{"compound": "non-crystalline InGaZnO₄", "system": "O atom (bonded to 1 In, 1 Ga and 1 Zn; to 2 In, 1 Ga and 1 Zn without the defect; 2.57 Å from the defect) at an O vacancy holding one H (charge -1; as H on metal; the missing O was bonded to 3 In and 1 Ga; nearest metals Ga at 2.0 Å, Ga at 2.2 Å, In at 2.3 Å, In at 2.3 Å and In at 2.9 Å)", "method": "r²SCAN", "remark": "not checked against measurements; a learned potential made the glass; metals trap two of the electrons, and in HSE06 such forms are almost never as stable as charge +1; includes a lasting rearrangement of the glass; without the cell's charged background, about 0.2 eV higher per unit of positive charge; with the core hole its sign may differ", "initial-state O 1s binding-energy shift (relative to its element's mean in the defect-free film) [eV]": -0.33, "initial-state O 1s binding-energy shift (relative to the same atom without the defect) [eV]": -0.62}